Calculated properties

Calculations on LaFe3Si2 (No. 191) (on the lattice of LaRu3Si2) with PBE yield a mean distance to the nearest neighbour of 2.579 Å and a mean distance from the Fe site to its 4 nearest neighbours of 2.436 Å.

Calculations on lanthanum oxyselenide (La2O2Se) (No. 164) (+2% uniaxial strain along [0001], other dimensions held) with PBEsol yield a mean distance to the nearest neighbour of 2.564 Å, a shortest distance from O to its first shell of neighbours of 2.421 Å and a longest distance from O to its first shell of neighbours of 2.423 Å.

Calculations on a freestanding sheet of LiSbSe2 (-1% biaxial strain in its plane) with PBEsol yield a mean distance to the nearest neighbour of 2.659 Å, a height between the outermost atoms of 8.771 Å, a shortest distance from Se to its first shell of neighbours of 2.513 Å and a longest distance from Se to its first shell of neighbours of 2.949 Å.

Calculations on Nb4P2O (P-6m2) (on the lattice of V4P2O) with PBEsol yield a mean distance to the nearest neighbour of 2.109 Å and a mean distance from the Nb site to its first shell of neighbours of 2.209 Å.

Calculations on Ru2Cl5Br (No. 38) (+3% biaxial strain in the (001) plane, other dimensions held) with PBE+D3(BJ) yield a mean distance to the nearest neighbour of 2.382 Å, a shortest distance from Br to its first shell of neighbours of 2.489 Å and a longest distance from Br to its first shell of neighbours of 2.489 Å.

Calculations on HfZrS4 (No. 164) (-4.5% uniaxial strain along [1-100], other dimensions held) with PBE+D3(BJ) yield a mean distance to the nearest neighbour of 2.510 Å, a shortest distance from Zr to its first shell of neighbours of 2.518 Å and a longest distance from Zr to its first shell of neighbours of 2.545 Å.

Calculations on a sheet of InCr2FeO4Br4 (on the lattice of InCr2FeO4Cl4) with PBE yield a mean distance to the nearest neighbour of 2.195 Å, a height between the outermost atoms of 5.694 Å and a mean distance from the Br site to its 2 nearest neighbours of 2.542 Å.

Calculations on a sheet of InS (+3.2% uniaxial strain in its plane, at right angles to a shortest lattice vector) with PBEsol yield a mean distance to the nearest neighbour of 2.523 Å, a height between the outermost atoms of 5.106 Å, a shortest distance from S to its first shell of neighbours of 2.523 Å, a longest distance from S to its first shell of neighbours of 2.540 Å and a transverse strain in the plane of -0.841 %.

Calculations on MgHg2SeTe2 (No. 156) (+2.25% shear strain between [0001] and [11-20]) with r2SCAN yield a mean distance to the nearest neighbour of 2.715 Å, a shortest distance from Te to its first shell of neighbours of 2.778 Å and a longest distance from Te to its first shell of neighbours of 2.838 Å.

Calculations on RuCo (No. 166) (+3.6% shear strain between [11-20] and [1-100]) with PBEsol (remark: not the ground state) yield a mean distance to the nearest neighbour of 2.531 Å, a shortest distance from Ru to its first shell of neighbours of 2.531 Å and a longest distance from Ru to its first shell of neighbours of 2.621 Å.

With PBEsol, we obtain for Be4TeO7 (No. 216) (-1.5% biaxial strain in the (111) plane, other dimensions held) a mean distance to the nearest neighbour of 1.636 Å, a shortest distance from Te to its first shell of neighbours of 1.916 Å and a longest distance from Te to its first shell of neighbours of 1.917 Å.

Calculations on Pb2TiMoO6 (No. 123) (on the lattice of Ba2TiMoO6) with PBEsol yield a mean distance to the nearest neighbour of 2.136 Å and a mean distance from the Pb site to its 12 nearest neighbours of 2.823 Å.